DFT results

formula, symmetry, method, remark, energy change ΔE on separating out solid tellurium [eV per Te atom]
sodium scandium telluride NaScTe2, R-3m, DFT-r2SCAN, -, 2.57
sodium magnesium scandium telluride Na2MgSc2Te5, P3m1, r2SCAN+rVV10, the crystal is unstable, 1.86